{"compound": "TiSi2", "space_group": "Fddd", "system": "bound S–vacancy pair, with the vacancy on the Ti site,, S with 4 Ti and 6 Si neighbors, one Si leaving its site to form the antisite Si_Ti", "method": "DFT-r2SCAN", "remark": "rough, from a coarse k-mesh", "trace of the relaxation volume tensor [Å3]": 3.2}